Computed values

crystal, space group, system, functional, remark, result
Si2ON2, Cmc21, interstitial B, HSE06, a lower state may be missing; the host's gap may be too narrow; this method missed its lab check, charge-state transition level (+3/+2) referenced to the VBM 1.36 eV; charge-state transition level (+3/+2) under the CBM 5.23 eV; charge-state transition level (+2/+1) referenced to the VBM 1.88 eV; charge-state transition level (+2/+1) under the CBM 4.72 eV; charge-state transition level (+1/0) referenced to the VBM 2.51 eV; charge-state transition level (+1/0) under the CBM 4.08 eV
ZrPdGe, Pnma, "r2SCAN structure, axes b < a < c", HSE06, "its Fermi surface is small, so slight doping could change this greatly", Fermi velocity averaged over the Fermi surface 3.95 ×10⁵ m/s
"amorphous Si46N32C26H28 (SiCN:H, [H] = 21 at.%)", -, "one H2O molecule, at one cell's bottleneck, in a ring of 4 Si, 3 C and 1 N atoms, centred 1.4 Å from the nearest atom of the undisturbed glass, closest contact H to C 1.51 Å, at the transition state", r2SCAN+rVV10, "the glass is a bond-switching model; for the intact gas, which may also react with the glass; a lower path may be missing", "guest harm. vib. freq. (7th highest, glass fixed) 640 1/cm; guest harm. vib. freq. (8th highest, glass fixed) 580 1/cm"
otherwise H-covered Si(110), -, "reaction C2H2(g) → C2H2* (addition to dangling bonds; one C atom bonds to each site) at two top atoms that surface each other across a trough (bare Si and bare Si), 1.25 nm² cell", r2SCAN+rVV10, -, "zero-point vibrational contribution to the activation energy out of the adsorbed precursor state -0.02 eV; ΔE_ZPE of the TS with respect to the separated reactants -0.01 eV; change in zero-point energy on adsorption, before reaction 0.01 eV; zero-point vibrational energy (ZPVE) correction to the reaction energy of the product relative to the separated reactants 0.14 eV"
amorphous SiO2 with 4.1×10¹⁴ OH/cm², -, "reaction O-[C3H9Si]* + HfI4 → O-HfI3* + [C3H9Si]I at a full inhibitor layer of (dimethylamino)trimethylsilane (bound by SiMe3(NMe2) + H* → SiC3H9* + C2H7N; 2.8 per nm²), 1.45 nm² cell", r2SCAN+rVV10, one patch of a glass that a learned potential made; the slab has a lower form, Si–I distance between the reacting atoms in the transition state 3.08 Å; Hf–O distance between the reacting atoms in the transition state 2.09 Å; Si–O distance between the reacting atoms in the transition state 2.34 Å; Hf–I distance between the reacting atoms in the transition state 2.84 Å
Ti(NH)Br4 adsorbed on N/Ti-terminated TiN(100), -, -, rev-vdW-DF2, -, minimum adsorbate–surface Ti–N distance 2.24 Å; shortest Ti-Ti bond length at the adsorbate/surface interface 2.96 Å; minimum adsorbate–surface Br–Ti distance 2.59 Å; minimum adsorbate–surface N–Ti distance 1.96 Å; longest Ti-Br bond length in the adsorbate 2.79 Å; d(Ti–N) in the adsorbate 1.85 Å
Wulff-shaped particle of tetragonal (P42/nmc) HfO2, -, "with water at a chemical potential of -1.5 eV from a free molecule's energy at 0 K, from bulk and surface energies alone", one-shot HSE06 on r2SCAN+rVV10 orbitals and geometries, the same calculation in r2SCAN+rVV10 missed its lab check; rough under about 2 nm, equivalent sphere diameter below which it is more stable than the monoclinic (P21/c) phase (at that phase's density) 0.92 nm
Sc2RuIn, P4/mmm, r2SCAN structure, r2SCAN, -, Fermi velocity averaged over the Fermi surface 6.91 ×10⁵ m/s